Calculated properties

Formula; Space group; Case; Method; Remark; Result
Na₂SnBr₄; Cmmm; -; HISS+SOC; -; theoretical energy gap 3.6 eV
Bi₂Se₂IBr; Pm; -; r2SCAN+D3(BJ); -; "lattice parameter a 6.577 angstrom; cell parameter along the b axis 4.185 angstrom; lattice parameter c 7.419 angstrom; calculated density 6.366 g/cm3; mean nearest-neighbor separation 2.922 angstrom; average distance d_avg from I to the 3 nearest atoms 3.255 angstrom"
Sr₄ZnIn; P4/mmm; -2.4% uniaxial strain along [001]; HSE; -; atomic volume 40 Å³/atom
AlGa2As2Sb; P3m1; -; PET-OMat-S (machine-learned potential); -; E_f -0.2 eV/atom
LiCuZnSnS₂Se₂; P1; -; HSE; -; theoretical energy gap 1.6 eV
h-BN; P63/mmc; +1.5% uniaxial strain along [1-100], other dimensions held; GFN1-xTB (tight binding); -; lowest optical phonon frequency at Γ (imaginary shown as negative) 11.33 1/cm
LaY₂Au₂Zn; I4mm; -; GGA-PBEsol; -; atomic volume 23 Å³/atom
CsRbSbF₅; Amm2; -; GGA-PBEsol; -; atomic volume 20 Å³/atom
TiSn₃C₄; P3m1; -; GGA-PBEsol; -; compression modulus 144 GPa
BaBe₂P₂; P-3m1; -; r²SCAN; -; E_f -0.7 eV/atom
CdSnSiO₅; C2/c; -1.6% uniaxial strain along [001]; r²SCAN; -; theoretical lowest direct band-gap energy E_dir 3.193 eV
MgAu₂ZnIn; P3m1; -; PET-MAD-S 1.6 (machine-learned potential); -; atomic volume 20 Å³/atom
Mg₃Sc₄Ru; P4/mmm; -; SevenNet-0 (machine-learned potential); doubtful: it relaxed to a cell whose proportions differ from the given one's by over 8%; "elastic modulus C44 25.91 GPa; ν_VRH 0.378; longitudinal sound velocity vl (polycrystalline) 5.071 km/s; aggregate shear-wave velocity VS 2.245 km/s; Debye characteristic temperature from elastic data 270.9 K"
Hf₃MoIr₂; Cmmm; -; LDA; doubtful: it includes the strain energy of another functional's geometry; E_f -0.7 eV/atom
Cu₂AlBSe₄; I-4; -; r2SCAN+SOC; -; hole effective mass mh* harmonically averaged over directions 0.445 m0
Li₂GaBTe₄; I-4; -; LAK; -; theoretical lowest direct band-gap energy E_dir 2.321 eV